DFT results

rutile-phase TiO₂(110), bare, recoil ejection of O from the surface, kick 50° from the outward normal at a random open azimuth to the O atom, which has 2 O-Ti bonds to the surface and is outermost, 1.15 nm² cell at 0 K | r²SCAN molecular dynamics (remark: not checked against measurements) | threshold recoil energy 10.8 eV | threshold recoil energy divided by the unrelaxed removal energy 1.32
Si(111), with one H on each top Si atom, then modified (added H: 5.2 per nm²), recoil ejection of H from the surface, kick along the outward normal to the H atom, which has 1 H-Si bond to the surface and is outermost, 1.15 nm² cell at 0 K | r²SCAN molecular dynamics (remark: this method missed its lab check on differences between elements' cohesive energies) | threshold recoil energy 4.18 eV | threshold recoil energy divided by the unrelaxed removal energy 1.09
initially clean TiN(100) with 8.4 Cl atoms added per nm², recoil ejection of TiCl from the surface, kick along the outward normal to the group TiCl as a whole, which has 5 Ti-N bonds to the surface and whose Ti lies 2.21 Å below the highest atom, 0.71 nm² cell at 0 K | r²SCAN molecular dynamics (remark: not checked against measurements; the threshold for a recoil of one of its atoms alone could be quite different) | threshold recoil energy 10.4 eV | threshold recoil energy divided by the unrelaxed removal energy 1.32